Nb1 Pt1 Rh2 [P4/mmm] | r2SCAN | resistivity from phonons at 300 K (in the basal plane) 17.44 μΩ cm | resistivity from phonons at 300 K (along c) 18.46 μΩ cm | electron-phonon coupling constant λ 0.370 | electrons' mean free path at 300 K 8.100 nm
Ni1 Ru2 [P$\bar{3}$m1], under biaxial strain of +2.4% in the (0001) plane | PBEsol | resistivity from phonons at 300 K (in the basal plane) 17.60 μΩ cm | resistivity from phonons at 300 K (along c) 29.13 μΩ cm | electron-phonon coupling constant λ 0.854 | electrons' mean free path at 300 K 2.649 nm
C2 N4 Ta1 Zr5 [P$\bar{6}$m2] | r2SCAN | resistivity from phonons at 300 K (in the basal plane) 27.37 μΩ cm | resistivity from phonons at 300 K (along c) 25.09 μΩ cm | electron-phonon coupling constant λ 0.296 | electrons' mean free path at 300 K 9.625 nm
As1 Lu2 Te1 [R3m] | r2SCAN | resistivity from phonons at 300 K (in the basal plane) 33.88 μΩ cm | resistivity from phonons at 300 K (along c) 202.4 μΩ cm | electron-phonon coupling constant λ 0.376 | electrons' mean free path at 300 K 4.983 nm
Al1 Ga1 Y2 [P4/mmm] | r2SCAN | resistivity from phonons at 300 K (in the basal plane) 22.35 μΩ cm | resistivity from phonons at 300 K (along c) 22.55 μΩ cm | electron-phonon coupling constant λ 0.279 | electrons' mean free path at 300 K 9.892 nm
Mo3 Ta1 Ti1 [I4mm] | r2SCAN | resistivity from phonons at 300 K (in the basal plane) 9.744 μΩ cm | resistivity from phonons at 300 K (along c) 17.20 μΩ cm | electron-phonon coupling constant λ 0.467 | electrons' mean free path at 300 K 6.836 nm
Ca1 Cd4 Zn2 [I4/mmm] | r2SCAN | resistivity from phonons at 300 K (in the basal plane) 17.23 μΩ cm | resistivity from phonons at 300 K (along c) 16.18 μΩ cm | electron-phonon coupling constant λ 0.464 | electrons' mean free path at 300 K 9.583 nm
LaYSeTe [R3m] | r2SCAN | resistivity from phonons at 300 K (in the basal plane) 37.62 μΩ cm | resistivity from phonons at 300 K (along c) 124.9 μΩ cm | electron-phonon coupling constant λ 0.291 | electrons' mean free path at 300 K 6.486 nm
Ag1 Al5 [P4/mmm] | PBEsol | resistivity from phonons at 300 K (in the basal plane) 3.988 μΩ cm | resistivity from phonons at 300 K (along c) 8.375 μΩ cm | electron-phonon coupling constant λ 0.423 | electrons' mean free path at 300 K 14.63 nm
Mo1 V1 [P4/nmm], 2/2 SL | PBEsol | resistivity from phonons at 300 K (in the basal plane) 5.822 μΩ cm | resistivity from phonons at 300 K (along c) 6.298 μΩ cm | electron-phonon coupling constant λ 0.303 | electrons' mean free path at 300 K 11.17 nm
Ga1 Mg2 Pt1 Sr1 [I4mm] | r2SCAN | resistivity from phonons at 300 K (in the basal plane) 17.75 μΩ cm | resistivity from phonons at 300 K (along c) 11.77 μΩ cm | electron-phonon coupling constant λ 0.389 | electrons' mean free path at 300 K 8.796 nm
As1 Ga3 N1 P1 [P3m1] | PBEsol (remark: doubtful) | resistivity from phonons at 300 K (in the basal plane) 72.74 μΩ cm | resistivity from phonons at 300 K (along c) 148.8 μΩ cm | electron-phonon coupling constant λ 0.201 | electrons' mean free path at 300 K 11.63 nm
Al3 Sc2 [P4/m] | r2SCAN | resistivity from phonons at 300 K (in the basal plane) 40.84 μΩ cm | resistivity from phonons at 300 K (along c) 29.11 μΩ cm | electron-phonon coupling constant λ 0.299 | electrons' mean free path at 300 K 6.832 nm
As1 Ga2 N1 [P3m1], under biaxial strain of +0.5% in the (0001) plane | PBEsol | resistivity from phonons at 300 K (in the basal plane) 36.69 μΩ cm | resistivity from phonons at 300 K (along c) 67.15 μΩ cm | electron-phonon coupling constant λ 0.270 | electrons' mean free path at 300 K 11.76 nm
Ag2 Ca1 Cu2 [I4/mmm] | r2SCAN | resistivity from phonons at 300 K (in the basal plane) 7.457 μΩ cm | resistivity from phonons at 300 K (along c) 6.663 μΩ cm | electron-phonon coupling constant λ 0.205 | electrons' mean free path at 300 K 20.39 nm
TiTaCuC [R3m], on the lattice of TiTaAuC | PBEsol (remark: doubtful: a control may not isolate what it is meant to, or may not be quite as described) | resistivity from phonons at 300 K (in the basal plane) 92.03 μΩ cm | resistivity from phonons at 300 K (along c) 160.6 μΩ cm | electron-phonon coupling constant λ 0.525 | electrons' mean free path at 300 K 3.952 nm
Ca1 Rh2 Sc1 [P4/mmm], using the CaYRh$_2$ cell parameters | r2SCAN | resistivity from phonons at 300 K (in the basal plane) 4.619 μΩ cm | resistivity from phonons at 300 K (along c) 5.002 μΩ cm | electron-phonon coupling constant λ 0.111 | electrons' mean free path at 300 K 29.92 nm
Hf1 Si1 Ti1 [P$\bar{6}$2m] | r2SCAN | resistivity from phonons at 300 K (in the basal plane) 57.95 μΩ cm | resistivity from phonons at 300 K (along c) 13.45 μΩ cm | electron-phonon coupling constant λ 0.183 | electrons' mean free path at 300 K 8.700 nm
Ni2 Sr1 Zn3 [P6/mmm] | r2SCAN | resistivity from phonons at 300 K (in the basal plane) 22.96 μΩ cm | resistivity from phonons at 300 K (along c) 9.516 μΩ cm | electron-phonon coupling constant λ 0.402 | electrons' mean free path at 300 K 7.247 nm
ZrNiSi [P63mc], on the lattice of TiNiSi | PBEsol | resistivity from phonons at 300 K (in the basal plane) 23.42 μΩ cm | resistivity from phonons at 300 K (along c) 54.61 μΩ cm | electron-phonon coupling constant λ 0.182 | electrons' mean free path at 300 K 18.43 nm
Sc2N [I41/amd] | r2SCAN | resistivity from phonons at 300 K (in the basal plane) 111.1 μΩ cm | resistivity from phonons at 300 K (along c) 77.24 μΩ cm | electron-phonon coupling constant λ 0.562 | electrons' mean free path at 300 K 2.449 nm
Ta [Im-3m], +1.2% uniaxial strain along [111] | PBEsol | resistivity from phonons at 300 K (in the basal plane) 12.95 μΩ cm | resistivity from phonons at 300 K (along c) 12.93 μΩ cm | electron-phonon coupling constant λ 0.968 | electrons' mean free path at 300 K 3.563 nm; vs expt.: unstrained Ta (Im-3m): resistivity = 12.45 μΩ cm (293 K), electron–phonon coupling constant = 0.65; unstrained Ta (bcc, Im-3m): resistivity = 12.4 μΩ cm (293 K)
Cu1 Ga1 La1 Pd1 [R3m] | r2SCAN | resistivity from phonons at 300 K (in the basal plane) 26.25 μΩ cm | resistivity from phonons at 300 K (along c) 121.4 μΩ cm | electron-phonon coupling constant λ 0.713 | electrons' mean free path at 300 K 4.067 nm
hcp Rh [P63/mmc], at 12 GPa | r2SCAN | resistivity from phonons at 300 K (in the basal plane) 8.916 μΩ cm | resistivity from phonons at 300 K (along c) 5.911 μΩ cm | electron-phonon coupling constant λ 0.490 | electrons' mean free path at 300 K 5.611 nm; vs expt.: Rh (Fm-3m) at ambient pressure: resistivity = 4.55 μΩ cm (273 K, electrical conductivity), electron–phonon coupling constant = 0.27 (empirical, from tunnelling, Tc and specific heat); Rh (fcc, Fm-3m) at ambient pressure: resistivity = 4.3 μΩ cm (273 K)
C1 Ge1 Si2 [P6$_3$mc], under biaxial strain of -0.75% in the (0001) plane | PBEsol | resistivity from phonons at 300 K (in the basal plane) 37.22 μΩ cm | resistivity from phonons at 300 K (along c) 61.64 μΩ cm | electron-phonon coupling constant λ 0.543 | electrons' mean free path at 300 K 5.171 nm
Ti4 Zr1 [I4/m] | r2SCAN | resistivity from phonons at 300 K (in the basal plane) 71.51 μΩ cm | resistivity from phonons at 300 K (along c) 102.9 μΩ cm | electron-phonon coupling constant λ 0.662 | electrons' mean free path at 300 K 1.967 nm
HfTa2Ti3N6 [P-6m2] | r2SCAN | resistivity from phonons at 300 K (in the basal plane) 100.6 μΩ cm | electron-phonon coupling constant λ 0.644 | electrons' mean free path at 300 K 3.211 nm
Ga2 Rh1 Sc3 [P4/mmm] | PBEsol (remark: doubtful: the k-mesh, or the interpolation on it, may be too coarse) | resistivity from phonons at 300 K (in the basal plane) 31.10 μΩ cm | resistivity from phonons at 300 K (along c) 34.37 μΩ cm
Al1 La1 Ni1 [P$\bar{6}$2m] | r2SCAN | resistivity from phonons at 300 K (in the basal plane) 130.4 μΩ cm | resistivity from phonons at 300 K (along c) 70.71 μΩ cm | electron-phonon coupling constant λ 0.692 | electrons' mean free path at 300 K 2.243 nm
Al4 Ru1 Sc5 [P4/mmm] | r2SCAN | resistivity from phonons at 300 K (in the basal plane) 21.06 μΩ cm | resistivity from phonons at 300 K (along c) 26.45 μΩ cm | electron-phonon coupling constant λ 0.189 | electrons' mean free path at 300 K 10.94 nm
EuGe2-type barium disilicide, under biaxial strain of +1.5% in the (0001) plane | r2SCAN | resistivity from phonons at 300 K (in the basal plane) 28.91 μΩ cm | resistivity from phonons at 300 K (along c) 56.00 μΩ cm | electron-phonon coupling constant λ 0.379 | electrons' mean free path at 300 K 8.301 nm
molybdenum mononitride [P6$_3$/mmc], +0.75% [0001] uniaxial strain | PBEsol | resistivity from phonons at 300 K (in the basal plane) 11.48 μΩ cm | resistivity from phonons at 300 K (along c) 44.08 μΩ cm | electron-phonon coupling constant λ 0.645 | electrons' mean free path at 300 K 5.265 nm